With r2SCAN meta-GGA, we obtain for CuTe₂Y in #156 a theoretical E_g (direct) of 1.67 eV.
Calculations on C₂MoSi in #160 with HSE06 hybrid DFT yield a theoretical E_g (direct) of 1.04 eV.
With HSE06 hybrid DFT, we obtain for BeO₇Si₂Sr₂ in #113 a theoretical E_g (direct) of 7.00 eV.
Calculations on C₂F₃N in #160 with HSE06+D3 yield a theoretical E_g (direct) of 9.13 eV, a ρ_calc of 1.70 g/cm^3 and an E_compound − E_competing phases of 359 meV per atom.